- reaction NH3* + I* → NH2* + HI* on Si-terminated TaSi2(10-12): RPBE//rev-vdW-DF2 (remark: not checked against measurements; the surface itself rearranges) reaction energy (each species adsorbed separately) 0.75 eV
- LaPtGe [I41md], r2SCAN structure: DFT (PBEsol) mean Fermi velocity 3.86 ×10⁵ m/s
- non-crystalline HfF4, reaction Hf* + 4 F* + 3 Sn(acac)2(g) → Hf vacancy + HfF(acac)3(g) + 3 SnF(acac)(g) at a top Hf atom (originally bonded to 6 F), periodic surface cell, 1.39 nm² in area: rev-vdW-DF2//r2SCAN+rVV10 (remark: r2SCAN+rVV10 missed its lab check on which materials etch; one site of one small amorphous model) overall reaction energy per atom removed 1.45 eV
- I in place of one Cu atom 1.8 Å below the Cu(100) surface: rev-vdW-DF2 (remark: this method missed its lab check on pure metals; metastable, as the impurity lies over 1 eV lower away from the site) substitution energy (I taken from gaseous HI minus ½ H2, Cu returned to solid Cu) 2.34 eV, segregation energy (from the like site 5.4 Å deep, negative if this site is favored) 0.13 eV
- amorphous ternary In-Zn-O oxide, In:Zn = 1:5 by atom count: DFT (r2SCAN) (remark: a learned potential made the glass) share of Zn atoms with coordination number 3 2 %, share of Zn atoms with coordination number 4 85 %, share of Zn atoms with coordination number 5 13 %
- reaction IrCp(CO)* → Ir(CO)* + (Cp)* on Ir(111): rev-vdW-DF2 Ir-C distance in the transition state (breaking bond) 2.40 Å, magnitude of the transition state's imaginary frequency (rigid slab) 43 cm-1, net Bader charge on the adsorbate in the transition state -0.19 e, zero-point correction to the forward barrier -0.08 eV
- a free-standing (111) film of 5 cation layers cut from cubic (Fm-3m) ZrO2, with 2 H2O taken up on each face per 45 Å² cell: LDA on r2SCAN+rVV10 geometries (remark: not checked against measurements; the film left that phase as it relaxed, and what it became depends on the search; sensitive to the arrangement of H) magnitude of the difference between its faces' vacuum levels 0.20 eV
- anatase titania [I41/amd, no. 141], Mn_Ti, minimum-energy configuration at every charge state: DD-r2SCAN (remark: the supercell may bias an open shell's anisotropy; not checked against measurements) slope of the formation energy with tensile biaxial strain in the (001) plane (charge -1, Fermi level at the valence band top) -135 meV/%, slope of the formation energy with tensile strain under uniaxial stress along [100] (charge -1, Fermi level at the valence band top) -54 meV/%
- zinc-blende GeSi [F-43m], Ag on Si's site: r2SCAN with HSE06 band edges (remark: less sure for a partly filled d or f shell; a charge may not be stable) transition level above valence band (-1/-2) 1.02 eV, transition level below conduction band (-1/-2) 0.07 eV
- tantalum mononitride [P-6m2, no. 187], free-standing (10-10) nanofilm (thickness 1.78 nm), 14-atomic-layer slab, asymmetrically terminated, topmost layer Ta, 300 K, J ∥ [1-210]: RPBE on rescaled r2SCAN geometries (remark: not checked against measurements) ballistic conductance per width (Fermi level shifted by -0.2 eV) 9.87 G₀/nm, ballistic conductance per width (Fermi level shifted by -0.1 eV) 10.5 G₀/nm, ballistic conductance per width (Fermi level shifted by +0.1 eV) 8.65 G₀/nm, ballistic conductance per width (Fermi level shifted by +0.2 eV) 7.13 G₀/nm
- α-quartz silicon dioxide [P3221, no. 154], N_O–As_Si pair, minimum-energy configuration at every charge state: DFT (r2SCAN) (remark: not checked against measurements) transition level above valence band (+1/0) 0.79 eV, pressure coefficient of the transition level's height above the valence band (+1/0) 25 meV/GPa, pressure coefficient of the transition level's depth below the conduction band (+1/0) 69 meV/GPa
- a-InGaZnO4 (low density, 5.53 g/cc), In atom (bonded to 6 O; 3.51 Å from the defect) at an O vacancy holding one H (charge -1; as H on metal; the missing O was bonded to 2 In and 1 Zn; nearest metals In at 2.0 Å, In at 2.1 Å, Zn at 2.7 Å, Zn at 3.5 Å and In at 3.6 Å): HSE06 on r2SCAN geometries (remark: such values missed their lab check, which had only other elements; a learned potential made the glass; it may ionize in a larger cell; metals trap two of the electrons, and in HSE06 such forms are almost never as stable as charge +1) quadrupole coupling C_Q of ¹¹⁵In -162 MHz